Computed values

Task: estimate the DFT (PBE) result for a (11-20)-oriented In3GaAlSb5 surface in R3m (6.8 Å thin film).
Answer: ionisation energy 4.68 eV

Q: What does DFT (PBE) give for a (110)-oriented CoCuAl surface in F-43m (7.8 Å thin film)?
A: The density of states within about 0.2 eV of the Fermi energy is 0.843 states/eV per atom, the spin polarization near the Fermi level is -33.81 % and the maximum spin magnetic moment on a single atom is 1.334 Bohr magnetons.

Q: What does DFT (PBEsol) give for a (010)-oriented PdNi2 surface in Immm (3.5 Å thin film)?
A: The magnetization M is 0.62 μB per atom.

Q: What does DFT (LDA) give for a (11-20)-oriented Sn2AsI surface in R-3m (6.4 Å thin film)?
A: The density of states within about 0.2 eV of the Fermi energy is 0.353 states/eV per atom.